{"compound": "MnPdTeO6", "space_group": "P-31c", "system": "at 300 K", "method": "r2SCAN+U", "phononic part of the thermal conductivity [W m⁻¹ K⁻¹]": 13, "lattice thermal conductivity without isotope scattering [W m⁻¹ K⁻¹]": 13, "phonon thermal conductivity for a grain size of 100 nm [W m⁻¹ K⁻¹]": 7.6, "thermal diffusivity α (lattice only) [mm²/s]": 4.9, "constant-volume heat capacity [MJ/(m³ K)]": 2.61, "anharmonic linewidth/frequency (heat-capacity-weighted, %)": 0.79}
{"compound": "La3BeCrS7", "space_group": "P63", "system": "600 K", "method": "r2SCAN", "phononic part of the thermal conductivity [W m⁻¹ K⁻¹]": 1.3, "lattice thermal conductivity without isotope scattering [W m⁻¹ K⁻¹]": 1.3, "phonon thermal conductivity for a grain size of 100 nm [W m⁻¹ K⁻¹]": 1.1, "thermal diffusivity α (lattice only) [mm²/s]": 0.74, "constant-volume heat capacity [MJ/(m³ K)]": 1.80, "anharmonic linewidth/frequency (heat-capacity-weighted, %)": 3.6}